Simulation summary

Task: estimate the DD-RSH-CAM result for WCd₂MgO₆ in R3, No. 146 (at 10 GPa).
Answer: theoretical bandgap energy 5.2 eV

Q: What does MACE-MPA-0 (machine-learned potential) give for B₄NP₃ in P3m1, No. 156?
A: The lowest zone-centre optic mode frequency (negative when imaginary) is 145.9 cm⁻¹.

Q: What does r²SCAN give for Ba2CuNiO4 in C2/m (-1% biaxial strain in the (001) plane)?
A: The atomic volume is 16 A^3/atom.

Q: What does GGA-PBEsol give for TlNaS in P3m1, No. 156 (remark: without LO-TO splitting)?
A: The top zone-centre optical mode is 213 cm⁻¹.

Task: estimate the r2SCAN+rVV10 result for CrTaNb in Imma, No. 74.
Answer: theoretical bandgap energy 0.0 eV

Task: estimate the PET-OMAD-S+D3(BJ) (machine-learned potential) result for ordered In₀.₅Al₀.₅S₀.₅Te₀.₅ in Pm, No. 6 (+1% biaxial strain in the (001) plane, other dimensions held).
Answer: strain energy 1.214 meV per atom and average in-plane stress (σxx + σyy)/2 (tensile > 0) 0.794 GPa

Task: estimate the PET-OMAD-S (machine-learned potential) result for RuB in P-6m2.
Answer: atomic volume 10 A^3/atom

Q: What does WC give for RbAlSbH in P3m1?
A: The atomic volume is 26 A^3/atom.

Task: estimate the r²SCAN result for Ga₂Zr in P6/mmm, No. 191 (+3% shear strain between [0001] and [11-20]).
Answer: lowest zone-centre optic mode frequency (negative when imaginary) 18.63 cm⁻¹

Task: estimate the DFT-LDA result for CdSiBi2 in I-42d (+1% uniaxial strain along [100]).
Answer: lowest zone-centre optic mode frequency (negative when imaginary) 18.37 cm⁻¹

Q: What does GGA-PBEsol give for Lu₂B in Fm3̄m, No. 225?
A: The atomic volume is 19 A^3/atom.

Q: What does RS-DDH+SOC give for TiLi₂K₂Se₄ in C222, No. 21?
A: The theoretical direct gap Eg,dir is 3.402 eV.

Q: What does HSEsol give for La3FeSb in P4mm?
A: The atomic volume is 28 A^3/atom.

Q: What does rSCAN give for GeSi3 in P-4m2 (-1.5% biaxial strain in the (001) plane)?
A: The strain energy is 5.269 meV per atom and the average in-plane stress (σxx + σyy)/2 (tensile > 0) is -2.772 GPa.

Task: estimate the PBEsol+DMFT result for Zn₂MnBa₂As₂O₂ in I4/mmm, No. 139 (+0.5% biaxial strain in the (001) plane).
Answer: max. long-lived d moment (PM state) 4.698 μB and largest instantaneous d-shell magnetic moment 4.727 μB

Task: estimate the HSE result for Al₄ScAs₅ in I4̄, No. 82 (remark: without LO-TO splitting).
Answer: top zone-centre optical mode 346 cm⁻¹